Calculated properties

compound & symmetry & case & theory & remark & result \\
\hline
reaction Co(acac)3(g) + Si2H6(g) → CoSi2(s) + 2 CH3CCH(g) + 3 CH2CO(g) + 3 CO(g) + 13/2 H2(g) & - & acac: acetylacetonate & ωB97M(2) with measured sublimation enthalpies and rev-vdW-DF2's formation energy of the solid & the same calculation in ωB97M-V missed its lab check & reaction enthalpy at 298 K 9.69 eV \\
reaction Al(hfac)(CH3)* → Al(CH3)* + hfac* on Al-terminated θ-CuAl2(001) & - & hfac: hexafluoroacetylacetonate & RPBE//rev-vdW-DF2 & this method puts whole depositions too far uphill; the surface itself rearranges & reaction energy (each species adsorbed separately) 0.34 eV \\
SiO2/Si(110) & - & Si dangling bond (backed by three Si, a centre of the Pb family) (charge 0; spin moment 1 μB; 1.0 Å into the Si from the interface; nearest its centre are Si at 0.0 Å, Si at 2.3 Å and Si at 2.3 Å) in a stack & PBEsol on HSE06 geometries & atoms' shifts narrowly missed their lab check; one small model of the interface & initial-state O 1s binding-energy shift caused by the defect (one atom 3.9 Å from the defect's centre) 0.00 eV; initial-state O 1s binding-energy shift caused by the defect (mean over 2 atoms 4.1 Å from the defect's centre) 0.00 eV; initial-state O 1s binding-energy shift caused by the defect (one atom 4.2 Å from the defect's centre) 0.00 eV \\
alpha-quartz SiO2 & P3221 & hydrogen-boron pair (H_i–B_Si), charge +1, spin 1/2, about C1 symmetry, nucleus: B with 4 O at 1.37 to 1.60 Å, part of the defect, 1.48 Å from the atom with the most spin & r²SCAN on HSE06 geometries & HSE06, which gave the structure, may spread the hole too far; in a test radical the isotropic part was over 25% off the all-electron value & isotropic ¹¹B hyperfine coupling a -20.3 MHz; axial ¹¹B hyperfine coupling b (A∥ = a + 2b) -2.22 MHz \\
decomposition of adsorbed CH2OH to adsorbed CH2 and OH over the Mo/N-terminated (001) surface of β-Mo2N & - & - & harmonic transition-state theory on optB88-vdW//rev-vdW-DF2 & the same calculation in rev-vdW-DF2 missed its lab check on barriers; the program warned about an electronic state & log10 of the forward rate constant in s⁻¹ (200 °C) 9.0; log10 of the forward rate constant in s⁻¹ (300 °C) 9.7; log10 of the forward rate constant in s⁻¹ (400 °C) 10.2 \\
sixfold-coordinated site on GaF3(01-12) & - & ligand transfer F* + AlCl(CH3)2 → Cl* + AlF(CH3)2, which hands Cl to a top Ga atom (originally bonded to 6 F), 2.01 nm² supercell & RPBE//r²SCAN+rVV10 & r2SCAN+rVV10 missed its lab check on barriers; a higher saddle may lie on the way; a lower path may exist & activation barrier (from the start of the path) 0.98 eV; transition-state energy (relative to the separated reactants) -0.07 eV; reverse barrier (from the adsorbed products) 1.58 eV; overall barrier (largest rise from any state to a later one, desorption included) 1.31 eV \\
amorphous InGaZnO_x (In/Ga/Zn molar ratio 1/3/6) & - & O atom (of those within 4 Å) whose 1s level changes most at an O vacancy (charge 0) & r²SCAN with a full core hole & such values missed their lab check; a learned potential made the glass; some sites may ionize in a larger cell; some sites include a lasting rearrangement of the glass & onset of the O K-edge absorption (where the cross-section reaches 0.25 Mb, with 1 eV broadening, calibrated to ZnO's measured peak, mean over 17 sites) 531.93 eV; onset of the O K-edge absorption (where the cross-section reaches 0.25 Mb, with 1 eV broadening, calibrated to ZnO's measured peak, lowest of 17 sites) 530.66 eV; onset of the O K-edge absorption (where the cross-section reaches 0.25 Mb, with 1 eV broadening, calibrated to ZnO's measured peak, highest of 17 sites) 532.98 eV; scatter (1σ) of the onset of the O K-edge absorption (over 17 sites) 0.63 eV; onset of the O K-edge absorption (where the cross-section reaches 0.25 Mb, with 1 eV broadening, calibrated to ZnO's measured peak, mean over the 3 sites where it's bonded to 2 Ga and 1 Zn) 532.46 eV; onset of the O K-edge absorption (where the cross-section reaches 0.25 Mb, with 1 eV broadening, calibrated to ZnO's measured peak, mean over the 6 sites where it's bonded to 1 Ga and 3 Zn) 532.08 eV \\
reaction Ru(acac)2(CO)2(g) + 19/2 O2(g) → Ru(s) + 6 CO2(g) + 6 CO(g) + 7 H2O(g) & - & acac: acetylacetonate & RPBE//rev-vdW-DF2 & this method missed its lab check, putting depositions too far uphill & electronic reaction energy -32.89 eV; reaction free energy with each gas at 1 bar (200 °C) -39.14 eV; reaction free energy with each gas at 1 bar (300 °C) -40.38 eV; reaction free energy with each gas at 1 bar (400 °C) -41.61 eV \\
gaseous RhCp(CO)⁻ & - & anion of: carbonyl(cyclopentadienyl)rhodium & ωB97M-V//ωB97X-D3(BJ) & - & ground-state spin multiplicity 2 \\
pristine NiSi(010) in the Pnma setting with b as the smallest lattice parameter & - & surface Si atom (bonded to 4 Ni and Si, and to O of the adsorbate; 0.1 Å above the adsorbate-free surface's top heavy atom) beside intact adsorbed COS, at a coverage of 0.89/nm² & PBEsol ΔSCF on r²SCAN+rVV10 geometries & its lab check passed, but had no case like this; the thin slab distorts; the surface is metastable, as it has a lower form & core-level Si 2p3/2 binding energy (from the Fermi level, calibrated to one measured line) 100.10 eV; core-level Si 2p3/2 binding-energy shift (relative to the substrate's own line) 0.33 eV \\
CH3C adsorbed on Mo(321) & - & supercell area of 1.11 nm² & rev-vdW-DF2 & at best metastable in rev-vdW-DF2 & work function (12.6 per nm²) 3.42 eV; mean Bader charge per adsorbate (12.6 per nm²) -0.77 e \\
NiPd2Te2 & Ibam & r2SCAN-relaxed structure, c < a < b & LAK & - & ballistic conductance per area (across the (001) plane) 0.426 ×10¹⁵ S/m²; ballistic conductance per area (across the (100) plane) 0.417 ×10¹⁵ S/m²; ballistic conductance per area (across the (010) plane) 0.438 ×10¹⁵ S/m²; ballistic conductance per area (across the (110) plane) 0.440 ×10¹⁵ S/m²; ballistic conductance per area (across the (101) plane) 0.424 ×10¹⁵ S/m²; ballistic conductance per area (across the (011) plane) 0.435 ×10¹⁵ S/m² \\
CH3Br* on Si-terminated t-MoSi2(112) & - & - & rev-vdW-DF2 & this method missed its lab check & adsorption energy (negative if bound) -0.43 eV; formation energy (against CH4(g), HBr(g) and H2(g)) 0.33 eV \\
NbP & I41md & suspended 0.99 nm diameter [100]-oriented nanowire, Nb8P8 per period, 16 atoms in total & DFT-r2SCAN & magnetic here, unlike the bulk, perhaps spuriously & density of states at the Fermi level 0.391 states/(eV atom) \\
surface reaction TaCl5* + AlI2* ⟶ TaCl4* + AlClI2* on the Al-terminated Al3Ta(110) slab & - & - & rev-vdW-DF2 & this method puts whole depositions too far uphill; the program warned about an electronic state & reaction energy (each species adsorbed separately) -1.37 eV \\
Cu2O(100) slab with 5.6 bridge-bonded OH per nm² (native Cu oxide model) & - & (benzene)(1,3-cyclohexadiene)ruthenium adsorbed, 1.43 nm² supercell, gas pressure 10 Pa & transition-state theory on r²SCAN+rVV10 & not checked against measurements & log10 of the equilibrium fractional coverage by the intact molecule, ignoring reactions (250 °C) -4.8 \\